DFT results

Compound	Space group	System	Method	Remark	Result
GeHfO8Sn2	Imm2	-	LAK	-	average electron effective mass 0.29 mₑ
B4P3Sb	Amm2	+1.5% uniaxial deformation along [100], cell otherwise fixed	HSE06 hybrid DFT	-	computed VBM–CBM gap 1.18 eV
CoO2Sn	P6_3/mmc	using the CrSnO2 cell parameters	DFT (PBEsol)	-	electronic DOS in a window of about ±0.2 eV centered on the Fermi energy 0.210 states/eV per atom
CoIr2Zr	C2/m	-	HISS	-	V/N 14.3 Å³/atom
BaCaZn2Ge2	Imm2	-	r2SCAN meta-GGA	-	V/N 24.9 Å³/atom
ordered BaMnSn0.75Ge0.25	I4mm	-	MACE-MPA-0 (machine-learned potential)	not the ground state; without LO-TO splitting	highest optical phonon frequency at Γ 177 cm-1
BaLaNi2P2	P-3m1	-	r2SCAN meta-GGA	-	V/N 20.6 Å³/atom
In2Se2Te2Zn	C2	-	DFT (PBEsol)	-	formation enthalpy -0.43 eV atom⁻¹